DFT results

TaV₅W₆ [Immm, #71]; r2SCAN meta-GGA; D(E) averaged from about 0.4 eV below to about 0.4 eV above E_F 0.839 states/eV per atom
Hf₂Ni₃CuAl₂ [P3m1, #156]; GGA-PBEsol; D(E) averaged from about 0.4 eV below to about 0.4 eV above E_F 0.529 states/eV per atom
ScCoBN [P4/nmm, #129], indium substitutional on scandium, sublattice concentration 1/8; GGA-PBEsol; D(E) averaged from about 0.4 eV below to about 0.4 eV above E_F 0.326 states/eV per atom
α-Ta2C [P-3m1], Ru substituting for Ta, 1 in 18; GGA-PBEsol; D(E) averaged from about 0.4 eV below to about 0.4 eV above E_F 0.346 states/eV per atom
Ni₂AuIn₂ [P4/mbm, #127], lead substitutional on indium, sublattice concentration 1/12; r2SCAN+rVV10; D(E) averaged from about 0.4 eV below to about 0.4 eV above E_F 0.461 states/eV per atom
Yb₃Cu₄Si₄ [C2/m, #12]; r2SCAN meta-GGA (remark: doubtful: two programs disagree under PBEsol); D(E) averaged from about 0.4 eV below to about 0.4 eV above E_F 3.281 states/eV per atom
Y₃Pd₄Ga₄ [C2/m, #12]; SG4; D(E) averaged from about 0.4 eV below to about 0.4 eV above E_F 0.554 states/eV per atom
Ti₄ZnInO₂ [P6̄m2, #187], neutral titanium antisite on the indium site, cell size N_atoms = 32; v2-sregTM; D(E) averaged from about 0.4 eV below to about 0.4 eV above E_F 0.621 states/eV per atom